DFT results

[r²SCAN ΔSCF on r²SCAN+rVV10 geometries] bare monoclinic HfO2(001), surface Hf atom (bonded to 6 O, and to F of the adsorbate; 1.2 Å below the adsorbate-free surface's top heavy atom) beside intact adsorbed BF3, coverage 0.95 per nm² (remark: its lab check passed, but had no case like this; the surface is metastable, as it has a lower form; partly dissociated, with a bond stretched by over 18%; at best metastable, as a reacted form is lower; a bond of the surface opens; less sure for a transition metal in a compound): Hf 4f7/2 binding energy shift relative to the substrate peak = 0.17 eV, initial-state contribution to the Hf 4f7/2 core-level shift relative to the substrate peak = -0.04 eV, Hf 4f7/2 XPS shift due to final-state effects, measured from the substrate's own peak = 0.21 eV